Calculated properties

Ca2Ni3P4 (P-4m2)
functional: r2SCAN
a: 3.879 Å
unit cell dimension c: 9.155 Å

CuPdZn2 (P4/mmm), substitutional Pt on the Pd site (PtPd), 1 in 8
functional: r2SCAN
a: 3.847 Å
unit cell dimension c: 3.594 Å
average distance from the dopant site to its 12 nearest neighbors: 2.662 Å
relative variation of the volume per atom: 0.109 %

C15 Co2Ti (Fd-3m), substitutional Ge on the Ti site (GeTi), 12.5% Ge
functional: r2SCAN
a: 6.676 Å
average distance from the dopant site to its 16 nearest neighbors: 2.792 Å
relative variation of the volume per atom: 4.513 %

SrSb2Se4 (Fdd2), Te substituting for Se (4-fold site), 1 in 16
functional: r2SCAN
a: 13.06 Å
b-axis length: 13.79 Å
unit cell dimension c: 9.264 Å
average distance from the dopant site to its 2 nearest neighbors: 2.930 Å
relative variation of the volume per atom: 1.780 %

ordered LaAg2In0.5Ga1.5 (P-4m2), substitutional Si on the In site (SiIn), 1 in 4
functional: r2SCAN
a: 4.443 Å
unit cell dimension c: 10.97 Å
average distance from the dopant site to its 4 nearest neighbors: 2.554 Å
relative variation of the volume per atom: -1.306 %

ordered Sc0.625Al0.375N (Pmmm), substitutional C on the N site (CN) (site 5 of 5), 6.25% C
functional: r2SCAN
a: 3.038 Å
b-axis length: 4.424 Å
unit cell dimension c: 12.30 Å
average distance from the dopant site to its 6 nearest neighbors: 2.246 Å
relative variation of the volume per atom: 0.812 %

Ta3V3O13 (Cm), N substituting for O (site 12 of 13), 1 in 26
functional: HSE06
a: 12.61 Å
b-axis length: 3.848 Å
unit cell dimension c: 10.22 Å
average distance from the dopant site to its 3 nearest neighbors: 1.993 Å
relative variation of the volume per atom: -0.111 %

In6S2Se3 (C2/m)
functional: r2SCAN
a: 6.947 Å
b-axis length: 4.011 Å
unit cell dimension c: 20.50 Å